Simulation summary

## C₂₀H₁₄Cl₂N₂ [P-1, No. 2]
HSE06 results
computed minimum direct energy gap: 4.49 eV
bandgap calculated with spin–orbit coupling (SOC): 4.49 eV

## AuAs₄ [P2₁/c, No. 14]
r2SCAN results
average volume of gold atoms by Bader partitioning: 23.1 Å³
average volume of arsenic atoms by Bader partitioning: 22.5 Å³

## RhNbCa [P4/nmm, No. 129]
r2SCAN+rVV10 results
average Bader charge of Ca: 1.13 e
average Bader charge of Nb: 0.74 e
average Bader charge of Rh: -1.80 e

## Pt₈Pd₂Zr [C2/m, No. 12]
r2SCAN results
remark: metallic, and in good metals electrons carry most of the heat
B/G: 3.28
longitudinal speed of sound: 4.29 km/s
transverse elastic wave velocity v_t: 2.00 km/s
average speed of sound: 2.25 km/s
Θ_D: 268 K
minimum phonon thermal conductivity: 0.74 W m⁻¹ K⁻¹

## Y2MgSnO6 [R3]
r2SCAN+SOC results
r2SCAN gap with SOC: 4.45 eV

## Rb2Po5 [C2/m]
r2SCAN+rVV10 results
Re(ε) at 633 nm: 7.2
optical dielectric constant (imaginary part, 633 nm): 15

## LiGaN₄H₈ [P2₁/c, No. 14]
r2SCAN+rVV10 results
electron occupation of the 4s subshell per gallium atom: 0.8
centroid of the occupied Ga 4s PDOS (E_VBM = 0): -6.94 eV
electron occupation of the 4p subshell per gallium atom: 1.0
centroid of the occupied Ga 4p PDOS (E_VBM = 0): -2.83 eV
electron occupation of the 2p subshell per nitrogen atom: 4.4
centroid of the occupied N 2p PDOS (E_VBM = 0): -3.06 eV

## AuPdF₆ [P2₁/c, No. 14]
r2SCAN results
antiferromagnetic transition temperature: 14 K
MFA critical temperature T_c: 27 K
Curie–Weiss temperature: 17 K
magnon bandwidth: 32 meV
max. magnon speed: 5.0 km/s
minimum spin-wave velocity: 1.2 km/s